Simulation summary

| Formula | Symmetry | Method | Result |
|---|---|---|---|
| ordered Sr0.5Ca0.5I0.5Br1.5 | P2_1/c, #14 | r2SCAN+rVV10 | net magnetic moment 0.00 μB/atom |
| RbKWO4 | C2/m | GGA-PBEsol | net magnetic moment 0.00 μB/atom |
| Sn2LuCsO6 | Cmcm, #63 | r²SCAN | formation energy -2.29 eV/atom |
| Ag2TcSc2 | I4/mmm, #139 | r²SCAN | density 7.44 g/cm³; energy above competing phases 29 meV/atom |